Compound	Space group	System	experiment	Method	Computed band gap [eV]
TaRh	P2/m	(001) surface, 4.5 Å film	bulk TaRh (phase not stated): band gap = 0 eV (a metal, no gap)	DFT-HSE06	0.00
ZrRuSb	F-43m	-	-	HISS	0.00
Al2Y6C	#225	(111)-oriented surface, 11.1 Å thick layer	-	DFT-HSE06	0.00
Ir6Co2RhTi3	#10	-	-	DFT-HSE06	0.00
PdY2Ge	#38	(010)-oriented surface, 7.7 Å thick layer	-	DFT-HSE06	0.00
CuAlF6	R-3	-	-	PBEsol+DMFT	5.12
ZnAgSr2	#123	-	-	DFT-HSE06	0.00
W2O3I4	#12	free-standing 2D crystal, 1 monolayer	-	rVV10	0.00